PBEsol+DMFT predicts that monoclinic Ag2RhF8 (001) (space group C2/m) (8.7 Å thick film) has a highest long-lived on-site d-electron moment in the paramagnetic (PM) phase of 0.889 μB and a largest instantaneous d-shell moment m_inst of 1.383 μB.

r2SCAN+D3(BJ) predicts that a neutral magnesium vacancy defect (site 4 of 4) in trigonal SnIn4Mg7 (space group P-3m1) (48-atom cell, chemical potentials of the pure elements) (remark: doubtful) has a formation energy of 1.0 eV.

DFT (PBEsol) gives monoclinic AlCu4WTi2 (010) (space group P2_1/m) (5.0 Å thick film) a surface energy of 2.2 J/m².

HSE06 hybrid DFT gives the (11-20) surface of InAu2Sb (space group R-3m) (8.3 Å film) (remark: doubtful: it includes the strain energy of another functional's geometry) a surface energy of 0.4 J/m².

r2SCAN+D3(BJ) gives a two-dimensional crystal of monoclinic HfTeSe4 (space group P2/m) (2-layer slab) a conduction-band effective mass of 0.19 m_e.

vdW-DF2 predicts that the (010) surface of RuCo2Ni2Al5 (space group Amm2) (6.0 Å film) (remark: doubtful: it includes the strain energy of another functional's geometry) has a surface energy of 1.5 J/m².

r2SCAN+SOC gives tetragonal ScY2MgC (space group P4/mmm) a DOS near EF (about ±0.4 eV) of 0.829 states/eV per atom.

r2SCAN meta-GGA gives cubic InAgPdRh (space group F-43m) a formation energy from the elements of -0.3 eV/atom.